First-principles data

Calculations on B_Al in ordered AlSb0.75As0.25 (space group P-43m, no. 215) (ordered alloy, elemental reference states for all atomic chemical potentials) with HSE (remark: not checked against measurements) yield an E_form (EF at midgap) of 2.15 eV, a stable charge state q at midgap EF of 0.00 e and a ΔEf(q = 0) with the Fermi energy at the VBM of 2.15 eV. With HSE, we obtain for Gd_Mg in ordered Mg0.125Zn0.875Se (space group F-43m, no. 216) (ordered alloy, elemental reference states for all atomic chemical potentials) (remark: the guest's 4f shell is frozen; not checked against measurements) an E_form (EF at midgap) of -0.70 eV, a stable charge state q at midgap EF of 1 e and a ΔEf(q = +1) with the Fermi energy at the VBM of -1.95 eV. With r2SCAN+rVV10 with HSE06 band edges, we obtain for Nb_Al in ordered AlSb0.5As0.5 (space group P-4m2, no. 115) (ordered alloy, elemental reference states for all atomic chemical potentials) (remark: not checked against measurements) an E_form (EF at midgap) of 2.06 eV and a stable charge state q at midgap EF of 0.00 e. Calculations on Se_Sb in ordered AlSb0.125As0.875 (space group F-43m, no. 216) (ordered alloy, elemental reference states for all atomic chemical potentials) with r2SCAN with HSE06 band edges (remark: not checked against measurements) yield an E_form (EF at midgap) of -1.49 eV and a stable charge state q at midgap EF of 1 e. With r2SCAN with HSE06 band edges, we obtain for Pt_Ba in tetragonal perovskite barium titanate (chemical potentials referenced to the elemental phases) (remark: the perfect host is probably unstable at 0 K; not checked against measurements) an E_form (EF at midgap) of 7.79 eV and a stable charge state q at midgap EF of 0.00 e. Calculations on Ba on Ta's site in Ta3N5 (space group Cmcm) (on the 4c site with 6 N neighbours at a mean 2.08 Å, with the pure elements as reservoirs) with rev-vdW-DF2 with HSE06 band edges (remark: not converged with the cell's size; not checked against measurements) yield an E_form (EF at midgap) of 5.65 eV and a stable charge state q at midgap EF of -3 e. Calculations on Ru_i in silicon carbodiimide nitride (space group Aea2, no. 41) (chemical potentials referenced to the elemental phases) with rev-vdW-DF2 with HSE06 band edges (remark: a lower state may be missing; not checked against measurements) yield an E_form (EF at midgap) of 3.41 eV and a stable charge state q at midgap EF of 0.00 e. With rev-vdW-DF2 with HSE06 band edges, we obtain for Pb on Ga's site in luzonite Ga3AlAs4 (space group P-43m) (an ordered alloy, with the pure elements as reservoirs) (remark: not checked against measurements) an E_form (EF at midgap) of 1.79 eV and a stable charge state q at midgap EF of 1 e. Calculations on Re_Al in CuAu-ordered Ga0.5Al0.5As (space group P-4m2, no. 115) (ordered alloy, elemental reference states for all atomic chemical potentials) with r2SCAN with HSE06 band edges (remark: not checked against measurements) yield an E_form (EF at midgap) of 3.62 eV and a stable charge state q at midgap EF of 0.00 e. With r2SCAN with HSE06 band edges, we obtain for Nb on Al's site in GaAl7N8 (space group Cm) (an ordered alloy, on the 4b site with 4 N neighbours at a mean 1.89 Å, with the pure elements as reservoirs) (remark: not checked against measurements) an E_form (EF at midgap) of 2.87 eV and a stable charge state q at midgap EF of 2 e. With rev-vdW-DF2 with HSE06 band edges, we obtain for Na_i in rocksalt lead selenide (space group Fm-3m, no. 225) (chemical potentials referenced to the elemental phases) (remark: a lower state may be missing; not checked against measurements) an E_form (EF at midgap) of 0.02 eV and a stable charge state q at midgap EF of 1 e. Calculations on Bi on Ti's site in cubic SrTiO3 (space group Pm-3m) (with the pure elements as reservoirs) with r2SCAN with HSE06 band edges (remark: not checked against measurements) yield an E_form (EF at midgap) of 8.14 eV and a stable charge state q at midgap EF of 1 e. Calculations on Ba_Mg in ordered Mg0.5Zn0.5O (space group Pmc21, no. 26) (ordered alloy, elemental reference states for all atomic chemical potentials) with HSE (remark: not checked against measurements) yield an E_form (EF at midgap) of 1.79 eV, a stable charge state q at midgap EF of 0.00 e, a ΔEf(q = +1) with the Fermi energy at the VBM of 1.59 eV and a ΔEf(q = 0) with the Fermi energy at the VBM of 1.79 eV. Calculations on Re on Y's site in YAl3N4 (space group Cm) (an ordered alloy, with the pure elements as reservoirs) with HSE (remark: a hybrid suits this metal reservoir poorly; not checked against measurements) yield an E_form (EF at midgap) of 3.61 eV, a stable charge state q at midgap EF of 2 e, a ΔEf(q = +4) with the Fermi energy at the VBM of -1.41 eV, a ΔEf(q = +3) with the Fermi energy at the VBM of -1.17 eV, a ΔEf(q = +2) with the Fermi energy at the VBM of -0.12 eV and a ΔEf(q = +1) with the Fermi energy at the VBM of 1.76 eV. Calculations on In_Ge in ordered GeSe0.75S0.25 (space group P-1, no. 2) (ordered alloy, Wyckoff site 2i with 1 S and 2 Se neighbors at an average distance of 2.53 Å, chemical potentials of the pure elements) with r2SCAN+rVV10 with HSE06 band edges (remark: not checked against measurements) yield an E_form (EF at midgap) of -0.46 eV and a stable charge state q at midgap EF of -1 e. With r2SCAN+rVV10 with HSE06 band edges, we obtain for F_S in stibnite antimony trisulfide (space group Pnma, no. 62) (4c site, 3 antimony neighbours, average distance 2.75 Å, chemical potentials fixed at the pure-element values) (remark: not checked against measurements) an E_form (EF at midgap) of -2.43 eV and a stable charge state q at midgap EF of 1 e.